Computed values

| Formula | Space group | System | Theory | Remark | Result |
|---|---|---|---|---|---|
| ZrSn2S5Se | No. 156 | ε_biax = +1.6% in the (0001) plane | DFT (LDA) | - | volume 22.2 Å³/atom |
| Ca2Pt2CoNiP4 | C222 | - | DFT-PBEsol | - | bulk modulus 132 GPa |
| Ca2Zn3CdGa2Al2 | C2 | - | DFT-PBEsol | - | volume 19.4 Å³/atom |
| Cd3ZnO4 | Pm | - | SOGGA11 | - | volume 16.1 Å³/atom |
| SrCa4Bi2O2 | No. 25 | - | DFT-PBEsol | - | formation energy -1.81 eV/atom |
| TaC | No. 189 | in the unit cell of TaN | r2SCAN+D3(BJ) | - | density of states within about 0.2 eV of the Fermi level 0.588 states/eV per atom |
| InGeSb2 | R-3m | - | PET-OMat-S (machine-learned potential) | without LO-TO splitting | highest zone-center phonon frequency 104 cm-1 |
| ilmenite-type ZnSnO3 | No. 148 | - | GAM | - | volume 12.2 Å³/atom |